DFT results

[PBEsol on r2SCAN geometries] Ni2Al3 [P-3m1], Sc diffusing by the vacancy mechanism, Al sublattice, paired with V_Al, rich limits at the elemental references or the onset of spontaneous vacancy formation, other compounds not considered (remark: the same calculation in r2SCAN missed its lab check; an upper bound; diffusion in real samples may be far faster): activation energy of diffusion with equilibrium vacancies, Ni-rich = 2.61 eV, activation energy of diffusion with equilibrium vacancies, Al-rich = 3.64 eV
[rev-vdW-DF2] O2* dissociation to 2 O* on Rh(211) + 1.7 MeCp/nm², 1.78 nm² surface supercell (remark: this method missed its lab check on clean surfaces' barriers; the layer rearranges into a lower form than its reference; it may split as it lands; the layer has a lower arrangement that the search missed; counts from the reactant's rearranged layer; the top may be too high, as its layer is in a higher form than the reactant's): Ea from the adsorbed reactant = 0.19 eV
[hybrid DFT (HSE06)] ordered AlSb0.125As0.875 [F-43m], P-for-Al substitution, ordered alloy, 16e Wyckoff site, mixed As3Sb1 coordination shell, average bond length 2.49 Å: highest thermodynamically stable charge state = 2 e, lowest stable charge state q = 0.00 e
[r2SCAN+rVV10] HfSiO4 glass, reaction Si-O + CH3OH → Si-OCH3 + H-O of one molecule with one Si-O bond, post-reaction structure for one representative 1.63 Å bond, target Si linked to 4 O, leaving-group O linked to 1 Si and 1 Hf at 137° to that bond (remark: a learned potential made the glass; other bonds change too; the attacked bond doesn't fully break): partial charge of the attacked silicon from Bader analysis = 3.24 e, atoms-in-molecules (AIM) net charge of the leaving oxygen = -1.47 e, Bader charge on the O atom of the molecule = -1.43 e, net Bader charge on the transferring H = 0.65 e
[RPBE//rev-vdW-DF2] dissociation of adsorbed CH3CH(CH3)OH into CH3C(CH3)OH* and H* on Ru(0001) bearing 1.3 2,3-dimethyl-1,3-butadiene per nm², 1.59 nm² cell, dmbd: 2,3-dimethylbutadiene (remark: the clean surface's cell may differ in width): transition-state destabilization relative to the clean surface, both energies referenced to the gas (positive = less stable) = 0.17 eV
[PBE0-D3(BJ)//ωB97X-D3(BJ)] gas-phase reaction Ta(CH3)3Cl2 + N2H4 → Ta(NH2NH)(CH3)3Cl + HCl (remark: the same calculation in ωB97M-V missed its lab check on activation energies; one step's saddle wasn't found in DFT): TS enthalpy at 298 K relative to separated reactants (singlet pathway, step 2 of 2) = -13.8 kJ mol⁻¹
[HSE06-D3(BJ)//r2SCAN+rVV10] ZnF2(110), reaction Zn(OiPr)* + F* + iPrOH(g) → Zn(OiPr)2* + HF(g) at a top Zn atom (originally bonded to 5 F), 1.65 nm² cell (remark: not checked against measurements; a state may be metastable): ΔE_rxn for the ligand-uptake step = 0.59 eV
[r2SCAN ΔSCF on r2SCAN+rVV10 geometries] pristine monoclinic ZrO2(-111), F atom (bonded to Cl) of intact adsorbed ClF3, at a coverage of 0.75/nm² (remark: not checked against measurements; at best metastable, as a reacted form is lower): initial-state part of the F 1s shift (relative to F bonded to Cl in gaseous ClF3, 1.61 Å from its heavy neighbour) = -2.91 eV
[r2SCAN ΔSCF] h-boron nitride [P63/mmc], N–N complex (N(B)–N(B)), at the measured lattice, charge 0, atom: N with 3 N at 1.46 to 1.52 Å, part of the defect (remark: such values missed their lab check): N 1s core-level shift (CLS) referenced to the ideal bulk crystal = 3.53 eV, initial-state N 1s binding-energy shift with respect to the pristine crystal = 3.92 eV, final-state relaxation contribution to the N 1s BE shift from the perfect-lattice value = -0.39 eV
[HSE06 on r2SCAN geometries] AlN (P63mc) with S on 6.25% of the N sites (3.0×10²¹ cm⁻³), periodic array of neutral dopants, at the undoped r2SCAN lattice, no spin-orbit coupling (remark: not checked against measurements): theoretical average majority-spin in-gap impurity band energy relative to the VBM = 3.48 eV, theoretical lower edge of the majority-spin in-gap impurity band relative to the VBM = 2.92 eV, theoretical E_top − E_VBM of the majority-spin in-gap impurity band = 3.76 eV, in-gap impurity band filling (majority spin) = 100 %, weight of the majority-spin in-gap impurity states on the S site = 1 %, combined contribution of the sites adjacent to the S dopant to the spin-majority defect band in the gap = 38 %
[DD-RSH-CAM] zinc-blende AlP [F-43m], Pd on Al's site (remark: less sure for a partly filled d or f shell): donor level (+/0) above Ev = 0.59 eV, donor level (+/0) below Ec = 1.90 eV, acceptor level (0/-) above Ev = 1.18 eV, acceptor level (0/-) below Ec = 1.31 eV, double acceptor level (-/2-) above Ev = 2.12 eV, double acceptor level (-/2-) below Ec = 0.37 eV
[r2SCAN+rVV10//rev-vdW-DF2] SiHCl3* → SiHCl2* + Cl* on I-precovered, Si-terminated tetragonal MoSi2(112) (5.6 I/nm²), 1.24 nm² surface supercell (remark: the same calculation in rev-vdW-DF2 missed its lab check on clean surfaces' barriers; the surface itself rearranges; the layer rearranges into a higher form than its reference, and a lower one may exist; the barrier may be too high, as the path starts above the reactants' lowest state; the search may have missed a lower arrangement of the layer): ETS − E(separately adsorbed products) = 1.52 eV